First-principles data

compound & system & theory & remark & harmonic vibrational frequency [cm-1] \\
\hline
α-cristobalite SiO$_2$(101) slab bearing 4.9 single silanols (≡Si-OH) per square nanometer of surface & band of the bend of OH bonded to Si (mixed with the Si-O stretch of OH bonded to Si; motion of the slab's own bonds; the higher in wavenumber of 2 such; one mode per cell) at the reacting site before the step O-HfCl3* + glycol → O-HfCl2(OCH2CH2OH)* + HCl (earlier: HfCl4 binds at O-H and loses Cl as HCl), slab model with a cell area of 1.6 nm² & DFT-PBEsol & such values missed their lab check in r2SCAN+rVV10 & 982 \\